DFT results

HSE gives KCu2VSe4 (Pma2) a calculated band gap of 1.48 eV.

HSE predicts that Ni4MnO5 (#166) has a calculated band gap of 3.82 eV.

GGA-PBE predicts that Li5Ga2 (#166) has a calculated band gap of 0.00 eV.

HSE06 with spin-orbit coupling gives Cu2MgSiTe4 (I-42m) a calculated band gap of 1.45 eV.